DFT results

HSE06 predicts that ordered Zr2Te0.5Se0.5 (space group #12) has a volume of 22.9 Å3/atom.
PBEsol+DMFT predicts that Co2HfMn2Zn (space group #44) (1 + 1 superlattice) (remark: not the ground state) has a calculated bandgap of 0.00 eV.
HSE06 predicts that V3Mo3Si2 (space group R-3) (2 + 2 superlattice) has a volume of 13.4 Å3/atom.
PBEsol gives chalcopyrite-type CuN2P a hole conductivity effective mass (directional harmonic mean) of 1.742 m0.